First-principles data

Ba2CaOsO6 [Fm-3m, No. 225], (111) in-plane biaxial strain of +1%; revTPSS (remark: not the ground state); computed Eg 0.00 eV
PbNbAsO6 [P312]; GW (G0W0@PBE); computed Eg 2.78 eV